First-principles data

trigonal Tl3Pt2 (P-3m1)
functional: DFT-r2SCAN
elastic constant C33: 160.6 GPa
elastic constant C44: 27.29 GPa
Poisson's ratio (Hill): 0.403
aggregate compressional wave velocity VP: 2.749 km s⁻¹
transverse elastic wave velocity in the polycrystal: 1.107 km s⁻¹
ΘD (elastic): 132.5 K

rhombohedral CuGeF6 (R-3)
functional: WC
magnetic moment: 0.12 μB/atom

tetragonal CuPt5P (P4/mmm), under uniaxial strain of -2.4% in the [100] direction
functional: BEEF-vdW
theoretical E_gap: 0.00 eV

monoclinic V3Mg2O8 (C2/m)
functional: DFT-HSE06
magnetic moment: 0.08 μB/atom

cubic Li6PO5I (F-43m)
functional: SevenNet-0 (machine-learned potential)
remark: without LO-TO splitting
highest phonon wavenumber at q = 0 (without LO–TO splitting): 970 cm^-1

triclinic C16H12N8Se2 (P-1)
functional: rVV10
mean atomic volume: 10.5 A^3/atom

PtNi4 (Immm)
functional: MACE-MPA-0 (machine-learned potential)
bulk modulus: 216 GPa

monoclinic bismuth sulfide (P21/m), with the lattice vectors of Bi2Se3
functional: DFT-PBEsol
remark: doubtful
hole effective mass (harmonic mean over directions): 1.324 m₀